DFT results

Calculations on tetragonal Ti-Fe compound Ti4Fe (I4/m) (+1.6% (001) biaxial strain, out-of-plane dimension fixed) with BEEF-vdW yield a density of states within about 0.2 eV of the Fermi level of 1.376 states/eV per atom, an energy relative to the unstrained cell of 5.792 meV/atom and a mean in-plane stress, positive in tension of 4.449 GPa.
With OFR2, we obtain for tetragonal Sc-Au-Ag compound ScAuAg (I4mm) (under uniaxial strain of -2% in the [110] direction) a density of states within about 0.2 eV of the Fermi level of 0.352 states/eV per atom, a mean Fermi velocity of 5.579 10⁵ m/s, an energy relative to the unstrained cell of 4.454 meV/atom and a uniaxial stress, positive in tension of -3.926 GPa.
With DFT-r2SCAN, we obtain for orthorhombic Ta-Rh compound TaRh (Pmma) a density of states within about 0.2 eV of the Fermi level of 0.827 states/eV per atom and a mean Fermi velocity of 4.539 10⁵ m/s.
Calculations on trigonal Ni-Ag-Ga compound Ni2AgGa2 (P-3m1) with DFT (LDA) yield a density of states within about 0.2 eV of the Fermi level of 0.435 states/eV per atom.
Calculations on tetragonal Nb-Au-Al compound NbAuAl2 (P4/mmm) (biaxial ε_∥ = +2%, (100) plane) with r2SCAN+SOC yield a density of states within about 0.2 eV of the Fermi level of 0.328 states/eV per atom, a mean Fermi velocity of 4.803 10⁵ m/s, an energy relative to the unstrained cell of 8.719 meV/atom and a mean in-plane stress, positive in tension of 4.273 GPa.
With DFT-PBEsol, we obtain for rhombohedral Ba-Au-Ni-Ga compound BaAuNiGa (R3m) a density of states within about 0.2 eV of the Fermi level of 0.757 states/eV per atom, a mean Fermi velocity of 3.844 10⁵ m/s, a shear modulus (Hill average) of 13.76 GPa, a Young's modulus (Hill average) of 38.41 GPa, an elastic constant C11 of 114.4 GPa and an elastic constant C12 of 90.52 GPa.
With DFT-r2SCAN, we obtain for orthorhombic W-Ir-Ni compound W2IrNi (Pmmm) a density of states within about 0.2 eV of the Fermi level of 0.647 states/eV per atom, a mean Fermi velocity of 3.890 10⁵ m/s, a Drude plasma energy (mean over directions) of 5.541 eV and a resistivity times mean free path, ρλ (mean over directions) of 9.579 10⁻¹⁶ Ω m².
With rev-vdW-DF2, we obtain for trigonal Hf2ZrSe4Te2 (P3m1) (pressurized to 1 GPa) a density of states within about 0.2 eV of the Fermi level of 0.240 states/eV per atom.
Calculations on tetragonal SrAg2SiSe4 (I-42m) with DFT-PBEsol yield a density of states within about 0.2 eV of the Fermi level of 0.012 states/eV per atom.
Calculations on tetragonal Co-Cu compound CoCu8 (I4/mmm) (lattice parameters set to CoNi8 values) with r2SCAN+rVV10 yield a density of states within about 0.2 eV of the Fermi level of 0.320 states/eV per atom, a spin polarisation near the Fermi level of -11.61 % and a largest spin moment on one atom of 1.726 μB.
Calculations on orthorhombic Hf4CN3 (Pmmm) with LAK yield a density of states within about 0.2 eV of the Fermi level of 0.272 states/eV per atom.
With r2SCAN+rVV10, we obtain for cubic Ru-Pt compound RuPt (Pm-3m) a density of states within about 0.2 eV of the Fermi level of 1.338 states/eV per atom and a mean Fermi velocity of 4.271 10⁵ m/s.
With DFT-r2SCAN, we obtain for orthorhombic TaNbAsP (Pmm2) a density of states within about 0.2 eV of the Fermi level of 0.093 states/eV per atom.
Calculations on LuZr3 (P4/mmm) with WC yield a density of states within about 0.2 eV of the Fermi level of 1.512 states/eV per atom and a mean Fermi velocity of 2.516 10⁵ m/s.
Calculations on B19′ TiPd with v2-sregTM yield a density of states within about 0.2 eV of the Fermi level of 1.047 states/eV per atom and a mean Fermi velocity of 3.032 10⁵ m/s.
With DFT-HSE06, we obtain for CaCdSi (P4/nmm) (on the lattice of CaMgSi) a density of states within about 0.2 eV of the Fermi level of 0.141 states/eV per atom.
With N12, we obtain for cubic V-W compound V3W5 (Im-3m) (biaxial ε_∥ = +1.5%, (110) plane) a density of states within about 0.2 eV of the Fermi level of 0.582 states/eV per atom, an energy relative to the unstrained cell of 6.702 meV/atom and a mean in-plane stress, positive in tension of 4.937 GPa.
Calculations on ScPtSn (F-43m) with MS-PBEl yield a density of states within about 0.2 eV of the Fermi level of 0.831 states/eV per atom and a mean Fermi velocity of 3.855 10⁵ m/s.
With optB88-vdW, we obtain for trigonal Sn3Se4Te2 (P-3m1) a density of states within about 0.2 eV of the Fermi level of 0.316 states/eV per atom.
Calculations on orthorhombic Nb2Mo2CN2 (Imm2) with DFT-r2SCAN yield a density of states within about 0.2 eV of the Fermi level of 0.424 states/eV per atom.
Calculations on MnP-type NiSi (Pnma) (+1.5% biaxial strain in the (001) plane) with DFT-r2SCAN yield a density of states within about 0.2 eV of the Fermi level of 0.243 states/eV per atom, an energy relative to the unstrained cell of 4.983 meV/atom and a mean in-plane stress, positive in tension of 4.530 GPa.
Calculations on LiPr2S3H (Immm) with PBEsol+SOC yield a density of states within about 0.2 eV of the Fermi level of 2.265 states/eV per atom, a largest spin moment on one atom of 1.872 μB and a largest orbital moment on one atom, in size of 1.711 μB.
With vdW-DF3-opt2, we obtain for tetragonal Cu-Al compound Cu3Al (I4/mmm) a density of states within about 0.2 eV of the Fermi level of 0.312 states/eV per atom and a mean Fermi velocity of 9.691 10⁵ m/s.
Calculations on hexagonal scandium indium gallium nitride (Sc4InGaN2) (P-6m2) with DFT-r2SCAN yield a density of states within about 0.2 eV of the Fermi level of 0.500 states/eV per atom.
With optPBE-vdW, we obtain for tetragonal barium platinum germanide (BaPtGe3) (I4mm) a density of states within about 0.2 eV of the Fermi level of 0.375 states/eV per atom.
Calculations on hexagonal Ti-Ir-Ni-Al compound Ti3Ir2NiAl3 (P-62m) with r2SCAN+rVV10 yield a density of states within about 0.2 eV of the Fermi level of 0.231 states/eV per atom.
With SOGGA, we obtain for trigonal lead rhenium oxide (PbRe2O6) (P-31m) a density of states within about 0.2 eV of the Fermi level of 0.522 states/eV per atom, a spin polarisation near the Fermi level of -45.86 % and a largest spin moment on one atom of 0.743 μB.
With r2SCAN+D3(BJ), we obtain for trigonal Zr3S3Se2Te (P3m1) (-2.4% (0001) biaxial strain, out-of-plane dimension fixed) a density of states within about 0.2 eV of the Fermi level of 0.180 states/eV per atom, an energy relative to the unstrained cell of 11.90 meV/atom and a mean in-plane stress, positive in tension of -3.393 GPa.
With BLYP, we obtain for rhombohedral Ir-Au-Cu compound IrAuCu2 (R3m) a density of states within about 0.2 eV of the Fermi level of 0.717 states/eV per atom and a mean Fermi velocity of 4.144 10⁵ m/s.
With DFT (LDA), we obtain for monoclinic Nb-Pt compound Nb5Pt (C2/m) a density of states within about 0.2 eV of the Fermi level of 0.832 states/eV per atom.
Calculations on orthorhombic Ti-Cu compound TiCu2 (Cmcm) with DFT-r2SCAN yield a density of states within about 0.2 eV of the Fermi level of 0.505 states/eV per atom.
Calculations on tetragonal nickel germanide (NiGe) (P4/nmm) with DFT-PBEsol yield a density of states within about 0.2 eV of the Fermi level of 0.328 states/eV per atom and a mean Fermi velocity of 5.756 10⁵ m/s.